Calculated properties

[r2SCAN with HSE06 band edges] Au on Cd2SeTe(110) (remark: this method failed a lab check: a barrier's change between two contacts on one III–V crystal; this method failed a lab check: a barrier's change between two nitrides or other such compounds on Si or Ge): n-type Schottky barrier = 0.10 eV, p-type Schottky barrier = 1.00 eV
[r2SCAN+rVV10] Zn(0001) on TiSi(210) (FeB structure): W_sep = 1.99 J m-2, Young–Dupré contact angle = 0 °, film–substrate separation = 1.83 Å
[r2SCAN+rVV10 with HSE06 band edges] R-3c Cr2O3(01-12)/Fm-3m HfO2(110) heterointerface: barrier height for holes going from Cr2O3 to HfO2 = 0.31 eV, barrier height for electrons going from HfO2 to Cr2O3 = -0.58 eV
[HSE06 hybrid DFT] antimony replacing silicon at the interface between Ti5Si3(0001) and Si(111), sheet concentration of 1.95×10¹⁴ atoms/cm² (remark: a lone dopant may differ; an idealized interface; the same calculation in r2SCAN failed its lab check): electron injection barrier at the contact = 0.42 eV, Φ_Bp = 0.74 eV
[r2SCAN+rVV10] film of Pnma PdGe(011) on I4/mmm NbGa3(001): W_sep = 2.17 J m-2, closest atomic contact across the interface = 2.55 Å, ΔΦ (PdGe relative to NbGa3) = 0.29 eV
[r2SCAN+rVV10 with HSE06 band edges] I41/amd YSi2(001)/P21/m ZrSe3(001) Schottky contact (remark: this method failed a lab check: a barrier's change between two metals on one substrate): n-type Schottky barrier = 0.16 eV, p-type Schottky barrier = 0.79 eV
[HSE06 hybrid DFT] Si/Si0.75Ge0.25(001) heterojunction with Li incorporated interstitially at the interface, sheet concentration of 1.66×10¹⁴ atoms/cm² (remark: the alloy is an ordered stand-in): segregation energy E_seg from the Si0.75Ge0.25 interior = 0.01 eV, interfacial segregation energy (Si bulk reference) = -0.06 eV, E(solute in Si) − E(solute in Si0.75Ge0.25) = 0.06 eV
[r2SCAN+rVV10 with HSE06 band edges] I4/mcm KN3(100)/Fm-3m ZrO2(111) heterointerface: barrier height for holes going from KN3 to ZrO2 = 0.39 eV, barrier height for electrons going from ZrO2 to KN3 = 0.91 eV
[r2SCAN with hybrid band edges] amorphous B0.9Ti0.1O1.55 on GaN (remark: a learned potential made the glass; this method failed a lab check: barrier for electrons): conduction band offset (B0.9Ti0.1O1.55 minus GaN) = 2.946 eV
[r2SCAN+rVV10] film of Pm-3m LaZn(110) on Pmc21 AlInN2(100) [wurtzite (11-20)] (remark: this method failed a lab check: work of separation): W_sep = 2.68 J m-2
[r2SCAN+rVV10] film of Fm-3m LaS(100) on Amm2 BaTiO3(100): closest atomic contact across the interface = 2.57 Å, interface dipole = -2.04 eV
[r2SCAN+rVV10] film of I41/amd TiO2(112) on I4mm BaSrTi2O6(110) [perovskite (100)]: W_sep = 1.59 J m-2, closest atomic contact across the interface = 1.84 Å, interface dipole = 1.23 eV
[r2SCAN+rVV10] film of P4/mbm Hf3Si2(100) on P42/nmc ZrO2(001) (remark: this method failed a lab check: work of separation): W_sep = 2.19 J m-2
[r2SCAN meta-GGA] MgAg/GaN(10-10) interface: interfacial energy = 1.00 J m-2
[HSE06 hybrid DFT] carbon replacing silicon at the interface between NiSi(010) and Si(001), sheet concentration of 1.69×10¹⁴ atoms/cm² (remark: another sort of site lies lower; an idealized interface; the same calculation in r2SCAN failed its lab check): electron injection barrier at the contact = 0.70 eV, Φ_Bp = 0.45 eV
[r2SCAN+rVV10 with HSE06 band edges] P63/mmc Ti(0001)/Cm ScAl3N4(010) [wurtzite (11-20)] Schottky contact (remark: this method failed a lab check: a barrier's change between two metals on one substrate): n-type Schottky barrier = 1.93 eV, p-type Schottky barrier = 3.11 eV
[r2SCAN with HSE06 band edges] BeSi on amorphous ZrO2 (remark: a learned potential made the glass; doubtful): p-type Schottky barrier = 4.236 eV
[r2SCAN+rVV10] film of I41/amd MoB(001) on Pm-3m SmRh(100): W_sep = 3.98 J m-2, closest atomic contact across the interface = 2.03 Å, ΔΦ (MoB relative to SmRh) = 0.55 eV
[r2SCAN+rVV10] film of Pmc21 ScAlN2(100) [wurtzite (11-20)] on Pbam PbZrO3(011): W_sep = 1.96 J m-2, closest atomic contact across the interface = 1.75 Å, interface dipole = 0.40 eV
[r2SCAN meta-GGA] YIn/GaAs(100) interface: interfacial energy = -1.22 J m-2
[r2SCAN+rVV10] film of P-3m1 TiTe2(0001) on Pmc21 ScAlN2(010) [wurtzite (10-10)] (remark: this method failed a lab check: work of separation): W_sep = 0.82 J m-2
[r2SCAN meta-GGA] HfO2/Cd3Hf interface (remark: a learned potential made the glass; this method failed a lab check: effective work function on HfO₂): gate electrode EWF = 3.607 eV
[r2SCAN meta-GGA] Sc3Si5/InAs(110) interface: interfacial energy = -0.07 J m-2
[r2SCAN meta-GGA] HfC/AlGaN2(0001) interface: interfacial energy = -1.17 J m-2